Calculated properties

r²SCAN+rVV10 run on otherwise H-covered Si(110), reaction NH3(g) → NH2* + H* (dissociative adsorption) at two bonded surface atoms (bare Si and bare Si), 1.25 nm² cell finished: TS distance between the N and Si atoms that become bonded = 1.84 Å, TS distance between the H and Si atoms that become bonded = 1.81 Å, TS bond length of the N–H bond that is cleaved = 1.43 Å, lower bound on the TS imaginary frequency = 1383 cm-1